Simulation summary

At the optB88-vdW//r²SCAN+rVV10 level, a full inhibitor layer of trimethylamine (bound by NMe3 → C3H8N* + ½ H2) on W(110) (clean surface) (3.4 molecules per nm² in a 1.48 nm² surface cell) (remark: r2SCAN+rVV10 missed its lab check on layers' densities and losses; its electronic state is in doubt) shows a mean reaction energy per molecule of -0.88 eV and an adsorption reaction energy of the weakest-bound molecule in the layer (negative = exothermic) of -0.47 eV. At the DD-PBE0 on HSE06 geometries level, the point defect B_Si in 3C-silicon carbide (space group F-43m, #216) (3C polytype, charge 0, spin 1/2, about C3v symmetry, nucleus: C with 1 B at 1.65 Å and 3 Si at 1.91 Å, 3.12 Å from the atom with the most spin, mean of 3 alike) shows an isotropic HFCC for ¹³C of 7.66 MHz, a ¹³C anisotropic hyperfine parameter b (A∥ = a + 2b) of 3.89 MHz and a site spin magnetisation (Voronoi-cell integration) of 0.034 electrons. At the ωB97X-D3(BJ) level, gaseous Co(SiCl3)⁺ (quartet, rearranged, cation of: (trichlorosilyl)cobalt) (remark: a ground state's spin is unsure) shows a Hirshfeld charge of the cobalt atom of 0.60 e and a Hirshfeld N_α − N_β for the Co atom of 2.57. According to ωB97M-V//PBE0-D3(BJ), the gas-phase reaction [InH2(OH)]2 → 2 InH2(OH) (remark: not checked against measurements) has a dissociation enthalpy (T = 298 K) of 202.4 kJ mol⁻¹, a ΔG_r at 298 K and 1 bar of 149 kJ mol⁻¹, a ΔG_r at 500 K and 1 bar of 112 kJ mol⁻¹ and a ΔG_r at 700 K and 1 bar of 76 kJ mol⁻¹. According to r2SCAN meta-GGA, interstitial H in amorphous In-Ga-Zn-O with an In:Ga:Zn atomic ratio of 2:2:1 (remark: a learned potential made the glass; not checked against measurements; the RPA puts such levels lower in energy) has a std. dev. over samples of the (+1/-1) CTL (lowest-energy site per charge state, hydride sites only at charge -1) of 0.11 eV. At the harmonic transition-state theory on optB88-vdW//rev-vdW-DF2 level, the elementary step Al(CH3)2ClI* + * → Al(CH3)2I* + Cl* on Al3Ti(110) with Al termination (remark: the same calculation in rev-vdW-DF2 missed its lab check on barriers; an adsorbate has partly split; a lower path, on which other bonds change too, may exist) shows a log₁₀(k_−1/s⁻¹), reverse step, per site with θ = 1 for each reacting adsorbate, T = 300 °C of 7.5. At the HSE06 on r²SCAN geometries level, 1.3×10²¹ cm⁻³ In-doped SiC (polytype 4H, P63mc, C-site dopant fraction 2.78%) (ordered neutral h-site dopants, 4 Si neighbors, undoped-host lattice (r2SCAN), site sym. 3m, w/o SOC) (remark: not checked against measurements; another form is close in energy, and other methods may prefer it) shows a calculated mean energy of the lowest minority-spin impurity band in the gap (above the valence band edge) of 1.37 eV, a calculated bottom of the lowest minority-spin impurity band in the gap (above the valence band edge) of 1.22 eV, a calculated top of the lowest minority-spin impurity band in the gap (above the valence band edge) of 1.39 eV, an occupancy f of the lowest minority-spin impurity band (IB) in the gap of 100 %, a share on In of the lowest minority-spin impurity band in the gap of 31 % and a percentage of the lowest-energy minority-spin dopant-induced gap band residing on atoms next to indium of 27 %. According to r²SCAN-D4//ωB97X-D3(BJ), the reaction SiCl(OH)3(g) + e⁻ → Si(OH)3(g) + Cl⁻(g) (remark: not checked against measurements) has a thermodynamic threshold (T = 0 K) of 1.38 eV. According to transition-state theory on HSE06-D3(BJ)//r²SCAN+rVV10, tricarbonyl(cycloheptatriene)molybdenum adsorbed on a full inhibitor layer of acetic acid (bound by AcOH + NH2* → C2H3O2* + NH3; 4.3 per nm²) on amorphous Si3N4 with 4.3 NH2 and 4.3 NH per nm² (1.16 nm² cell, gas at 10 Pa) (remark: not checked against measurements; one patch of a glass that a learned potential made; the slab has a lower form; with estimated vibrations) has a log10 θ_eq of the intact molecule at 250 °C, neglecting reactions of -6.4. According to r²SCAN+rVV10//rev-vdW-DF2, CH2OH(ad) on a Ru(0001) slab preloaded with 1.9 C5H4Et groups per nm² (1.59 nm² surface supercell) (remark: the same calculation in rev-vdW-DF2 missed its lab check on clean surfaces) has a formation energy relative to CH4(g), H2O(g) and H2(g) of 0.88 eV. According to PBEsol + transition-state theory with r²SCAN vibrations, Cu vacancy in Cu2Al3 (space group P-3m1) (remark: the same calculation in r2SCAN missed its lab check on diffusion in compounds; a lower path may exist) has a log10(D_defect,c / cm² s⁻¹) at 300 °C of -15.5. According to HSE06 ΔSCF, an Al atom (bonded to 4 O at 1.73 to 1.81 Å; 3.1 Å from the defect's centre; 0.9 Å into the amorphous InGaZn4O7 from the interface) at an O vacancy with added 2 H (charge +4; 1.6 Å into the amorphous Al2O3 from the interface) in a stack of amorphous Al2O3 film on amorphous InGaZn4O7 (remark: atoms' shifts narrowly missed their lab check; one small model of the interface; includes a wider rearrangement of the stack; atoms move off their sites; the passivant doesn't stay bonded at the defect; the frozen core made Al's shifts 12% off in test molecules; includes this model's interface dipole) has an E_B − ⟨E_B⟩ for Al 2p (average taken inside the amorphous Al2O3 without the defect) of 1.18 eV. According to PBE0-D3(BJ)/SMD//B3LYP-D4 with 12 explicit outer waters, aqueous dissociation ([ZrCl(OH)(H2O)6]^2+ = [ZrCl(OH)2(H2O)3]^+ + 2 H2O + H^+) (remark: the same calculation in ωB97M-V/SMD missed its lab check; the method's mean absolute error on like measurements is 2.2 log units) has an acid dissociation constant (pKa) at 25 °C of -4.0. At the LAK + Boltzmann transport with a constant mean free path level, Y2Al intermetallic (space group Pnma, #62) (r²SCAN geometry, b < a < c setting) (remark: the same calculation in r2SCAN missed its lab check) shows a Hall carrier density at 295 K from the absolute value of the average Hall coefficient of 3.86 ×10²² cm⁻³ and a 295 K Hall mobility per nm of MFP of 0.630 cm²/(V s). At the r²SCAN on r²SCAN+rVV10 geometries level, the 180° DW on (10-10) in wurtzite-type Al0.750Y0.250N (inversion domain boundary of zigzag IDB* type, one randomly generated alloy arrangement with 216 sites) (remark: not checked against measurements) shows a σ_DW of 106 mJ/m² and an average activation energy per unit wall area for moving a flat domain wall by one step of 412 mJ/m². At the r2SCAN meta-GGA level, the point defect O_i in RhSi (rhodium silicide) (space group Pnma, #62) (lowest-energy site, O coordinated by 3 Si and 1 Rh, O from H2O with H2 as by-product) (remark: not checked against measurements) shows an E_sol (no ZPE) of 2.73 eV and a ZPE-corrected solution energy of 2.52 eV.